native oxide of tungsten, modeled as amorphous WO3 with 4.1 OH per nm², reaction C4H9S* + H2 → BuSH + H* at a full inhibitor layer of butanethiol (bound by BuSH + OH* → C4H9S* + H2O; 4.1 per nm²), 1.46 nm² cell by HSE06-D3(BJ)//r²SCAN+rVV10 (remark: r2SCAN+rVV10 missed its lab check on layers' densities and losses; one patch of a glass that a learned potential made) => apparent barrier (transition state vs. separated reactants) 1.28 eV, largest barrier from a minimum on the path itself 1.34 eV, energy change of reaction from isolated reactants to adsorbed products 0.48 eV, overall reaction energy, separated reactants to separated products 1.20 eV, desorption energy of the gaseous by-product 0.72 eV